compound, symmetry, case, method, remark, result
diamond cubic elemental silicon, -, "Sn-Te pair (Sn_{Si}–Te_{Si}), overall spin moment 0 μB when the defect charge is +2, 1 μB when it is +1", DFT (r2SCAN), depends on the cell's size; such values missed their lab check, emission width at 0 K (electron capture at charge +2) 0.05 eV; emission width at 0 K (hole capture at charge +1) 0.06 eV
ordered Hf₀.₅Zr₀.₅O₂, "Pc, No. 7", "Al-H pair (Al_{Zr}–Hᵢ), overall spin moment 0 μB when the defect charge is 0, 1 μB when it is -1", HISS, one charge is never the lowest (negative U); the host also self-traps holes; such values missed their lab check, emission width at 0 K (hole capture at charge -1) 0.57 eV
wurtzite GaN, P63mc, "Li on Ga's site next to Zn on Ga's site, net spin 1 μB at charge -2 and 0 μB at charge -3", DD-r²SCAN, the pair isn't bound at some charges; such values missed their lab check, emission width at 0 K (electron capture at charge -2) 0.46 eV; emission width at 0 K (hole capture at charge -3) 0.40 eV
β-trisilicon tetranitride, "P6₃/m, No. 176", "Tc incorporated on the Si sublattice, overall spin moment 1 μB when the defect charge is 0, 0 μB when it is -1", hybrid DFT (HSE06), such values missed their lab check, emission width at 0 K (electron capture at charge 0) 0.51 eV; emission width at 0 K (hole capture at charge -1) 0.51 eV
InGaZnO4, P2/m, "Zn on Ga's site next to a vacancy of Ga, with its cations ordered, net spin 4 μB at charge +2 and 3 μB at charge +1", HISS, the same atoms are lower as another defect; such values missed their lab check, emission width at 0 K (electron capture at charge +2) 0.45 eV
wurtzite zinc monoxide, -, "As incorporated on the O sublattice, overall spin moment 1 μB when the defect charge is +4, 0 μB when it is +3", DD-r²SCAN, it has rearranged away from the named sites; one charge is never the lowest (negative U); the same atoms are lower as another defect; an unsure charge correction; such values missed their lab check, emission width at 0 K (electron capture at charge +4) 0.42 eV
α-aluminum(III) oxide, "R3̄c, No. 167", "Ag incorporated on the Al sublattice, overall spin moment 2 μB when the defect charge is 0, 1 μB when it is -1", DFT (r2SCAN), such values missed their lab check, emission width at 0 K (electron capture at charge 0) 0.65 eV; emission width at 0 K (hole capture at charge -1) 0.60 eV
cubic Sc2O3, Ia-3, "Zr on Sc's site, on the Sc site with 6 O neighbours at a mean 2.12 Å, net spin 1 μB at charge 0 and 0 μB at charge -1", HISS, one charge is never the lowest (negative U); such values missed their lab check, emission width at 0 K (hole capture at charge -1) 0.58 eV
β-Ga2O3, C2/m, "Zr on Ga's site next to a vacancy of O, on the Ga site with 6 O neighbours at a mean 2.00 Å and the O site with 4 Ga neighbours at a mean 2.01 Å, net spin 1 μB at charge +2 and 0 μB at charge +1, in a metastable form at charge +2 and +1", DD-r²SCAN, one charge is never the lowest (negative U); the pair isn't bound at some charges; the host also self-traps holes; such values missed their lab check, emission width at 0 K (hole capture at charge +1) 0.52 eV
zinc-blende InP, F-43m, "In on P's site, net spin 2 μB at charge +2 and 3 μB at charge +1", HISS, the spin is unsure; such values missed their lab check, emission width at 0 K (electron capture at charge +2) 0.22 eV
w-aluminium nitride, -, "W incorporated on the Al sublattice, overall spin moment 1 μB when the defect charge is +2, 2 μB when it is +1", hybrid DFT (HSE06), such values missed their lab check, emission width at 0 K (electron capture at charge +2) 0.51 eV; emission width at 0 K (hole capture at charge +1) 0.50 eV
baddeleyite-type hafnium(IV) oxide, -, "Sc-Cu pair (Sc_{Hf}–Cuᵢ), overall spin moment 1 μB when the defect charge is +1, 0 μB when it is 0", hybrid DFT (HSE06), such values missed their lab check, emission width at 0 K (electron capture at charge +1) 0.45 eV